According to ωB97M-V//r2SCAN+rVV10, the etch reaction LiF(s) + PEt3(g) → LiF(PEt3)(g) of LiF bulk phase (space group Fm-3m) (remark: only r2SCAN+rVV10 has a lab check's verdict) has an overall reaction energy per atom removed of 2.18 eV.
According to r2SCAN ΔSCF, an O atom (neighbours Zn at 1.98 Å (which has 4 O), Zn at 2.01 Å (3 O), In at 2.14 Å (6 O), In at 2.15 Å (6 O); 2.64 Å from the defect) at an O vacancy holding one H (charge -1; as H on metal; the missing O was bonded to 4 Zn; nearest metals Zn at 1.7 Å, Zn at 1.7 Å, Zn at 1.9 Å, Zn at 2.3 Å and Zn at 3.2 Å) in amorphous In-Zn mixed oxide with a molar In-to-Zn ratio of 1:2 (remark: not checked against measurements; a learned potential made the glass; it may ionize in a larger cell; metals trap two of the electrons, and in HSE06 such forms are almost never as stable as charge +1; without the cell's charged background, about 0.2 eV higher per unit of positive charge) has a core-level O 1s binding-energy shift (relative to its element's mean in the defect-free film) of -0.09 eV.
At the rev-vdW-DF2//r2SCAN+rVV10 level, initially clean InP(110) with 8.2 adsorbed HCl molecules per nm² (simulation cell with a 1.47 nm² cross-section parallel to the surface) (remark: a rebuilt layer, which a real surface needn't reach; r2SCAN+rVV10 missed its lab check on level shifts) shows a shift of the vacuum level from the unmodified surface (against the potential deep in the slab) of 0.22 eV.
At the RPBE on r2SCAN geometries level, vacancy-mediated migration of nickel in B2Hf (space group P6/mmm) (on the Hf sublattice, in a pair with one Hf vacancy) (remark: not checked against measurements; a lower path may be missing; activation energies built on it missed their lab check) shows a migration barrier (within the (001) plane) of 4.12 eV and a top of the highest hop in which the guest moves (above the lowest guest-vacancy pair) of 4.12 eV.
At the r2SCAN+rVV10//rev-vdW-DF2 level, Rh(CH2CHCH2)(CO)2* dissociation into Rh(CO)2* and CH2CHCH2* on Rh(211) with 7.5 preadsorbed NH per nm² (1.07 nm² of surface per periodic cell) (remark: the same calculation in rev-vdW-DF2 missed its lab check on clean surfaces' barriers; the layer rearranges into a higher form than its reference, and a lower one may exist; the slab's lower magnetic state isn't used) shows an activation barrier from the adsorbed reactant of 0.48 eV and an energy of the transition state relative to the gas-phase reactant of -2.24 eV.
At the r2SCAN+rVV10 level, the reaction N-H* + Si(NCO)4 → N-Si(NCO)3* + HNCO (first ligand exchange) on (0001) surface of β-Si3N4 covered with NH2 (6.0 nm⁻²) and NH (6.0 nm⁻²) (calculated in a cell of 1.50 square nanometers) (remark: not checked against measurements) shows an adsorption energy before reaction (negative if bound) of -0.69 eV, a reaction energy (from the separated reactants to the separated products) of -0.52 eV, a reaction energy (from the separated reactants to the adsorbed products, before desorption) of -1.05 eV and a desorption energy of the gaseous product of 0.53 eV.
At the HSE06 on r2SCAN+rVV10 geometries level, polar orthorhombic (Pca21) ZrO2 ((101) film at 0% biaxial strain, uniform polarization reversal with the polar and spacer layers swapping roles) (remark: not checked against measurements; may be too low, as this method's own top may lie elsewhere; another path to the same state is lower) shows a switching barrier of 44.5 meV per formula unit.
At the G0W0@ωB97X-D3(BJ)//ωB97X-D3(BJ) level, gaseous MoS3 (name: molybdenum trisulfide) (remark: not checked against measurements) shows a binding energy of occupied level 1 (counted from the highest, with levels of like energy grouped) of 8.9 eV, a binding energy of occupied level 2 (counted from the highest, with levels of like energy grouped) of 9.8 eV, a binding energy of occupied level 3 (counted from the highest, with levels of like energy grouped) of 10.7 eV, a binding energy of occupied level 4 (counted from the highest, with levels of like energy grouped) of 11.6 eV, a binding energy of occupied level 5 (counted from the highest, with levels of like energy grouped) of 11.8 eV and a binding energy of occupied level 6 (counted from the highest, with levels of like energy grouped) of 12.2 eV.
At the rev-vdW-DF2 level, the reaction Ti(N(CH3)2)2Cl2* → Ti(N(CH3)2)2Cl* + Cl* on Si-terminated C54-TiSi2(111) precovered with 3.7 N(CH3)2 per nm² (1.36 nm² of surface per periodic cell) (remark: this method missed its lab check on clean surfaces' barriers; the saddle has no imaginary mode on a rigid slab; the surface itself rearranges; the layer rearranges into a higher form than its reference, and a lower one may exist) shows an activation barrier from the adsorbed reactant of 1.88 eV and an energy of the transition state relative to the gas-phase reactant of 1.40 eV.
At the r2SCAN+rVV10 level, the band of the O-H stretch of OH bonded to Ru (one mode per cell) at the reacting site after the step O-Ru(C5H5)* + H2O + H2O → O-Ru(OH)* + CpH + H2O (earlier: RuCp2 binds at O-H and loses Cp as CpH) on α-cristobalite SiO2(101) with 4.9 single silanols per nm² (1.6 nm² cell) (remark: the product may have lower forms) shows a mean length of the stretching bonds of 0.961 Å and a Cartesian force constant between the bond's two atoms (along the bond) of 50.4 eV/Å².
According to r2SCAN+rVV10, the Wulff shape of antipolar orthorhombic (Pbca) Hf0.5Zr0.5O2 (long axis a, bare, built from the faces (001), (010), (011), (100), (201), (210), (211)) (remark: not checked against measurements) has an area share of the (201) faces of 1 %.
According to HISS + transition-state theory with a kT/h prefactor, a C dangling bond (backed by three Si) near the interface of SiO2 on 4H-SiC(1-100) (1.2 Å into the 4H-SiC from interface 2, total charge 0, reaction: C• + H2 → C-H + H) (remark: one path at one site in one model; the same calculation in HSE06 missed its lab check) has a log10 of the zero-point-corrected forward rate per second (at 125 °C) of 2.6, a log10 of the zero-point-corrected forward rate per second (at 400 °C) of 7.1, a log10 of the zero-point-corrected reverse rate per second (at 125 °C) of 4.0 and a log10 of the zero-point-corrected reverse rate per second (at 400 °C) of 7.9.
At the r2SCAN on HSE06 geometries level, the vacancy-tellurium pair (V_P–Te_P) in GaP (charge +1, spin 1/2, about C1 symmetry, nucleus: P with 4 Ga at 2.35 to 2.36 Å, 5.91 Å from the atom with the most spin) (remark: this charge is never the stable one; the isotropic part lacks core polarization) shows an isotropic ³¹P hyperfine coupling a of 103 MHz and an axial ³¹P hyperfine coupling b (A∥ = a + 2b) of 10.4 MHz.
According to PBE0-D3(BJ)/SMD//B3LYP-D4, the aqueous cleavage of the In-P bond of In(OH)2(H2O)-PH2 (a cluster model of InP) by acetic acid (3 further explicit waters, etchant at 1 mol/L, a path on which the metal first binds the new group) (remark: this method missed its lab check; the change with temperature is unreliable; the metal has fewer neighbors than in many solids, so may react far more easily than its film; the metal may hold too few waters; ωB97M-V's barriers on metals are below measured ones) has a log10 of the Eyring rate per bond in s⁻¹ (80 °C, 1 mol/L of etchant) of -1.0.
At the r2SCAN with a full core hole level, the mean spectrum of 64 random O atoms in amorphous 1:4:1 indium-gallium-zinc oxide (pristine, broadened by 1 eV, energies aligned to the experimental peak of ZnO) (remark: not checked against measurements; a learned potential made the glass) shows a peak cross-section of the O K-edge absorption (the only peak) of 1.02 Mb.
According to RPBE, a single Ag adatom on Ir(111) under 1.5% of biaxial compression (remark: not checked against measurements) has a hopping diffusion barrier in the easiest direction of 0.080 eV.